DFT results

compound; space group; theory; remark; formation energy [eV atom⁻¹]
ReAl2; #164; DFT-r2SCAN; doubtful: it includes the strain energy of another functional's geometry; -0.2
CdPt3O6; #65; DFT-PBEsol; -; -0.8
Nb2Co2Mg2O9; #165; PBE+U; -; -2.6
CdLi2SiTe4; #82; DFT-PBE; -; -0.5